First-principles data

When a surface Zn atom (bonded to 4 O; 2.5 Å below the adsorbate-free surface's top heavy atom) beside intact adsorbed SiMe2(NMe2)2 on amorphous InGaZnO4 with a surface OH density of 6.9 nm⁻² (θ = 0.86 nm⁻²) is calculated with PBEsol ΔSCF on r2SCAN+rVV10 geometries (remark: its lab check passed, but had no case like this; one small patch, and a learned potential made the glass; the surface is metastable, as it has a lower form; a bond of the surface opens), the core-level Zn 2p3/2 binding-energy shift (relative to the substrate's own line) is -0.02 eV.
When a surface Zn atom (bonded to 3 O; 1.6 Å below the adsorbate-free surface's top heavy atom; one of 2 alike) beside intact adsorbed aniline on ZnO(0001) (wurtzite, hydroxylated, 5.6 bridging OH/nm²) (θ = 0.92 nm⁻²) is calculated with HSE06 ΔSCF on r2SCAN+rVV10 geometries (remark: the slab has an unscreened polarization field; the slab's own field lowers the top's lines by roughly 0.2 eV against the substrate's; a bond of the surface opens), the core-level Zn 2p3/2 binding-energy shift (relative to the substrate's own line) is 0.80 eV.